- Sn2Ge5Si [Pm], As substituting for Sn (next to 2 Ge and 2 Si), 12.5% As: r2SCAN meta-GGA density of states within about 0.4 eV of the Fermi energy 0.172 states/eV per atom
- tetragonal Hf₃TaRu₄ [P4/mmm]: DFT (PBEsol) density of states within about 0.4 eV of the Fermi energy 0.603 states/eV per atom
- Mg14InBi [P4/mmm], neutral Mg vacancy (site 5 of 5), 32-atom cell: HSE06 hybrid DFT density of states within about 0.4 eV of the Fermi energy 0.358 states/eV per atom
- tetragonal TiRhCo₂ [P4/mmm], Ir_Rh defect, 1 in every 8 substituted: DFT (PBEsol) density of states within about 0.4 eV of the Fermi energy 1.265 states/eV per atom
- BaMgGa [P4/nmm], Sn substituting for Ga, 1 in 8: DFT (PBEsol) density of states within about 0.4 eV of the Fermi energy 0.703 states/eV per atom
- hexagonal Hf₄ZnN₂S [P6̄m2], Se_N defect, 1 in every 8 substituted: HSE03 density of states within about 0.4 eV of the Fermi energy 0.294 states/eV per atom
- tetragonal MnAgZn [P4/nmm]: HISS density of states within about 0.4 eV of the Fermi energy 0.335 states/eV per atom
- cubic TaCo₂ [Fd3̄m], Mo_Ta defect, 1 in every 8 substituted: DFT (PBEsol) density of states within about 0.4 eV of the Fermi energy 1.440 states/eV per atom, spin polarization near E_F -8.99 %, cell spin magnetic moment 4.318 Bohr magnetons, largest single-site spin moment (m_max) 0.312 Bohr magnetons
- tetragonal BaRhIrSn₂ [P4/nmm], Ag_Rh defect, 25% Ag-doped: r2SCAN+SOC density of states within about 0.4 eV of the Fermi energy 0.646 states/eV per atom
- triclinic Co₄Al₅Si [P1̄]: r2SCAN meta-GGA density of states within about 0.4 eV of the Fermi energy 0.542 states/eV per atom
- 4Hb-TaSe₂ [P6₃/mmc], Au_Ta defect (site 2 of 2), 1 in every 12 substituted: HISS density of states within about 0.4 eV of the Fermi energy 0.413 states/eV per atom
- trigonal HfSnS₂Te₂ [P3m1], neutral Te_S defect (site 1 of 4), simulation box of 36 atoms: HISS density of states within about 0.4 eV of the Fermi energy 0.226 states/eV per atom